Calculated properties

We ran HSE06 on the P-vacancy pair (P_Si–V_N) in beta-N4Si3 (space group P63/m, hexagonal) (charge -3, spin 1/2, on the N site with 3 Si at a mean 1.74 Å, about Cs symmetry, nucleus: Si with 4 N at 1.62 to 1.77 Å, 3.41 Å from the atom with the most spin) (remark: its atoms moved far from the named sites; the isotropic part lacks core polarization) and found that its ²⁹Si isotropic hyperfine coupling constant is 7.88 MHz and its anisotropic ²⁹Si hyperfine constant b (A∥ = a + 2b) is -0.40 MHz.
We ran HSE06 on interstitial H next to interstitial O in diamond cubic Si (space group Fd-3m) (charge 0, spin 1/2, about Cs symmetry, nucleus: Si with 1 H at 1.72 Å and 3 Si at 2.32 Å, with the most spin) (remark: this charge is never the stable one; probably depends on the cell's size; the isotropic part lacks core polarization) and found that its ²⁹Si isotropic hyperfine coupling constant is -74.1 MHz and its anisotropic ²⁹Si hyperfine constant b (A∥ = a + 2b) is -25.8 MHz.
When a W-for-Si substitution in 4H-CSi (4H polytype, charge +1, spin 1/2, on the quasi-cubic site of Si, about Cs symmetry, nucleus: Si with 4 C at 1.87 to 1.90 Å, 3.14 Å from the atom with the most spin, mean of 2 alike) is calculated with r2SCAN on HSE06 geometries (remark: the isotropic part lacks core polarization), the ²⁹Si isotropic hyperfine coupling constant is -18.9 MHz and the anisotropic ²⁹Si hyperfine constant b (A∥ = a + 2b) is -1.35 MHz.
We ran DD-PBE0 on HSE06 geometries on the B-N pair (B_Si–N_O) in α-quartz O2Si (space group P3221, trigonal) (charge 0, spin 1, about C1 symmetry, nucleus: Si with 3 O at 1.59 to 1.60 Å and 1 N at 1.78 Å, 1.78 Å from the atom with the most spin) (remark: the ground state is unsure; HSE06, which gave the structure, may spread the hole too far; the isotropic part lacks core polarization) and found that its ²⁹Si isotropic hyperfine coupling constant is 28.0 MHz and its anisotropic ²⁹Si hyperfine constant b (A∥ = a + 2b) is -0.78 MHz.
We ran r2SCAN on HSE06 geometries on the Al-vacancy pair (Al_Si–V_N) in sinoite (N2OSi2) (charge +1, spin 1/2, about C1 symmetry, nucleus: Si with 1 O at 1.59 Å and 2 N at 1.69 Å, 3.12 Å from the atom with the most spin) (remark: this charge is never the stable one; not fully relaxed; the isotropic part lacks core polarization) and found that its ²⁹Si isotropic hyperfine coupling constant is -162 MHz and its anisotropic ²⁹Si hyperfine constant b (A∥ = a + 2b) is -19.6 MHz.